Relaxed structures from a DFT study of one S atom on free-standing monolayer h-BN with a four-atom hole (one N and its three neighbours)

They can include metastable forms, forms that only their symmetry keeps from distorting, and reference structures, such as a clean host or a free molecule. Many lattices were held, and may come from another functional. Learned potentials proposed many of the starting structures, and made any amorphous part.

A sheet (33 B, 35 N and 1 S atoms), relaxed in r2SCAN+rVV10:
69
Lattice="14.9898 0 0 -7.4949 12.9816 0 0 0 14" pbc="T T F"
N -4.899 12.94 6.779
B 3.774 0.735 6.901
B 6.266 0.709 6.912
B 8.758 0.701 6.946
N 6.264 2.15 6.926
N 8.749 2.145 6.939
N 13.723 2.169 6.892
B 12.491 2.831 6.94
B 7.513 2.868 6.946
B -2.48 11.525 6.945
N -2.479 12.964 6.9
N 0.007 12.96 6.932
B 11.279 0.696 6.989
N 11.23 2.143 6.95
N 3.785 2.158 6.97
B -0.012 2.755 7.036
B 5.026 2.877 6.97
B 10.002 2.861 6.951
N 5.016 4.317 7.023
N 7.507 4.315 6.983
N 9.998 4.311 6.969
N 12.495 4.299 6.982
B -1.24 4.992 7.034
B 6.262 5.033 7.021
B 8.758 5.028 6.997
B 11.253 5.019 6.992
N -1.24 6.452 7.048
N 8.752 6.479 7.042
N 11.248 6.472 7.027
B -2.486 7.178 7.035
B 10.005 7.19 7.046
N -2.494 8.63 7.027
N 0.002 8.624 7.037
B -3.734 9.355 7.027
B -1.241 9.35 7.012
B 1.248 9.351 7.035
N -3.734 10.803 6.99
N -1.245 10.794 6.97
N 1.243 10.791 7.001
B -4.966 11.548 6.986
B 0.005 11.519 6.964
B 2.487 11.526 7.009
N 2.499 12.959 6.978
N 4.995 12.968 7.044
B 2.534 2.853 7.071
N 0.014 4.265 7.064
N 2.518 4.307 7.089
B 1.252 5 7.084
B 3.762 5.028 7.067
N 1.253 6.454 7.075
N 3.757 6.473 7.078
N 6.256 6.481 7.059
B 0.004 7.176 7.056
B 2.498 7.182 7.076
B 5.001 7.193 7.075
B 7.505 7.187 7.071
N 2.498 8.627 7.065
N 5.002 8.643 7.083
N 7.501 8.646 7.109
N 9.996 8.646 7.064
B 6.248 9.341 7.098
B 8.749 9.344 7.099
B 3.738 9.362 7.068
N -6.222 10.811 7.105
N 3.73 10.794 7.05
N 6.212 10.802 7.102
B 4.936 11.594 7.062
N 1.295 2.207 7.221
S 7.465 11.822 7.161

A sheet (33 B, 35 N and 1 S atoms, net moment 2 μB), relaxed in r2SCAN+rVV10:
69
Lattice="14.9898 0 0 -7.4949 12.9816 0 0 0 14" pbc="T T F"
N 4.885 0.044 5.942
N 7.468 0.015 5.932
N 10.044 0.03 5.926
N 12.691 0.286 5.924
N 2.186 0.438 5.892
B 6.19 0.731 5.938
B 8.746 0.727 5.929
B 3.652 0.818 5.936
B 11.298 0.777 5.926
N 1.405 1.833 5.936
N 13.592 1.847 5.925
N 3.77 2.219 5.942
N 6.231 2.175 5.937
N 8.725 2.17 5.93
N 11.196 2.19 5.926
B -0.004 2.423 5.929
B 2.498 2.836 5.94
B 12.47 2.808 5.926
B 5.006 2.919 5.938
B 7.479 2.891 5.933
B 9.961 2.903 5.929
N -0.016 4.076 5.927
N 2.462 4.281 5.932
N 7.477 4.337 5.933
N 9.978 4.34 5.931
N 12.49 4.267 5.927
N 4.977 4.35 5.935
B -1.234 4.939 5.927
B 1.192 4.947 5.928
B 3.713 5.048 5.932
B 11.238 5.043 5.931
B 6.225 5.06 5.934
B 8.73 5.058 5.933
N -1.264 6.442 5.926
N 1.214 6.446 5.925
N 3.723 6.504 5.93
N 6.215 6.495 5.933
N 8.726 6.497 5.937
N 11.215 6.505 5.934
B -2.525 7.228 5.929
B -0.027 7.2 5.925
B 2.473 7.226 5.927
B 4.98 7.24 5.931
B 7.469 7.186 5.937
B 9.956 7.254 5.939
N 7.457 8.606 5.942
N -2.575 8.705 5.927
N -0.027 8.669 5.925
N 2.519 8.706 5.925
N 5.018 8.707 5.931
N 9.899 8.728 5.943
B -1.304 9.406 5.926
B 1.245 9.404 5.925
B 6.287 9.399 5.939
B 8.612 9.409 5.936
B -3.863 9.493 5.939
B 3.807 9.475 5.927
N 6.608 10.847 5.936
N -1.332 10.857 5.927
N 1.284 10.854 5.925
N 8.208 10.869 5.893
N -3.985 10.954 5.948
N 3.957 10.956 5.927
B -2.658 11.579 5.938
B -0.027 11.553 5.927
B 2.6 11.58 5.926
B 5.393 11.772 5.929
B -5.486 11.822 6.264
S -5.814 12.009 8.108

A sheet (33 B, 35 N and 1 S atoms, net moment 4 μB), relaxed in r2SCAN+rVV10:
69
Lattice="14.9898 0 0 -7.4949 12.9816 0 0 0 14" pbc="T T F"
N 2.535 0.004 6.986
N 5.003 0.005 6.967
N 7.494 0.002 6.973
N 9.984 0.005 6.991
N 12.453 0.005 7.011
B 3.733 0.729 6.974
B 6.246 0.726 6.968
B 8.741 0.726 6.981
B 11.255 0.729 6.997
N 1.267 2.149 6.983
N 13.72 2.149 6.989
N 3.764 2.176 6.971
N 6.25 2.171 6.969
N 8.737 2.171 6.98
N 11.223 2.176 6.99
B -0.001 2.798 6.985
B 2.511 2.866 6.978
B 5.004 2.89 6.971
B 7.494 2.89 6.975
B 9.983 2.89 6.984
B 12.476 2.866 6.987
N -0.001 4.296 6.983
N 2.5 4.319 6.981
N 4.999 4.336 6.977
N 7.494 4.338 6.98
N 9.988 4.336 6.983
N 12.487 4.319 6.982
B -1.241 5.026 6.982
B 1.239 5.026 6.983
B 3.747 5.047 6.982
B 11.24 5.047 6.983
B 6.246 5.054 6.983
B 8.742 5.054 6.984
N -3.749 6.494 6.983
N -1.248 6.478 6.981
N 1.246 6.478 6.985
N 3.747 6.494 6.99
N 6.245 6.501 6.993
N 8.742 6.501 6.99
B -2.494 7.207 6.981
B -0.001 7.203 6.982
B 2.491 7.207 6.99
B 4.992 7.216 6.996
B 7.494 7.211 6.997
B 9.996 7.216 6.988
N -0.001 8.648 6.981
N -4.999 8.666 6.992
N -2.497 8.652 6.979
N 2.495 8.652 6.995
N 4.996 8.666 7.006
N 7.494 8.666 7.009
B -3.738 9.384 6.984
B -1.246 9.376 6.977
B 1.244 9.376 6.987
B 3.736 9.385 7.003
B 6.244 9.366 7.013
B 8.744 9.366 7.004
N -6.219 10.825 7.012
N -3.734 10.821 6.98
N -1.245 10.816 6.972
N 1.243 10.816 6.985
N 3.732 10.821 7.006
N 6.217 10.825 7.022
B -2.487 11.549 6.972
B -0.001 11.542 6.976
B 2.485 11.549 6.994
B -4.954 11.6 6.991
B 4.952 11.6 7.013
S 7.494 11.842 7.033

A sheet (33 B, 35 N and 1 S atoms), relaxed in r2SCAN+rVV10:
69
Lattice="14.9898 0 0 -7.4949 12.9816 0 0 0 14" pbc="T T F"
N 12.436 0.037 6.946
N 6.202 10.757 6.944
N 4.969 0.002 6.971
N 7.478 0.006 6.984
N 9.983 0.018 6.985
S 0.959 0.583 6.963
B 3.739 0.732 6.965
B 6.23 0.723 6.981
B 8.734 0.732 6.995
B 11.242 0.767 6.991
N 1.208 2.192 6.967
N 3.719 2.163 6.966
N 6.22 2.164 6.991
N 8.718 2.172 7.018
N 11.206 2.195 7.027
N 13.7 2.173 7.015
B -0.102 2.894 6.993
B 2.489 2.897 6.968
B 4.981 2.89 6.983
B 7.476 2.888 7.015
B 9.969 2.899 7.036
B 12.479 2.872 7.029
N -0.028 4.342 7
N 2.472 4.326 6.976
N 4.971 4.325 6.993
N 7.471 4.327 7.032
N 12.472 4.338 7.042
B 6.227 5.047 7.017
B -1.279 5.062 7.024
B 1.219 5.059 6.988
B 3.727 5.055 6.985
N -1.264 6.506 7.025
N 1.236 6.502 6.991
N 3.73 6.494 6.988
N 6.226 6.482 7.023
B -2.515 7.219 7.036
B -0.015 7.225 7.005
B 2.488 7.229 6.985
B 4.986 7.214 7
B 7.482 7.195 7.042
N 7.488 8.622 7.038
N -2.509 8.661 7.023
N -0.006 8.668 6.998
N 2.5 8.674 6.981
N 4.99 8.654 6.99
N 9.98 8.652 7.04
B -3.765 9.367 7.019
B -1.26 9.381 7.003
B 1.249 9.392 6.985
B 3.761 9.404 6.978
B 6.267 9.358 6.998
B 8.71 9.372 7.024
N -3.766 10.812 6.992
N -1.262 10.826 6.988
N 1.255 10.833 6.98
N 3.78 10.849 6.972
N 8.744 10.777 6.989
B -5.045 11.49 6.979
B -2.516 11.535 6.983
B -0.002 11.547 6.983
B 2.518 11.564 6.976
B 5.086 11.627 6.964
N -5.011 12.962 6.961
N 9.97 4.338 7.056
B 8.726 5.049 7.05
B 11.225 5.053 7.054
N 8.729 6.484 7.056
N 11.228 6.497 7.055
B 9.976 7.211 7.054
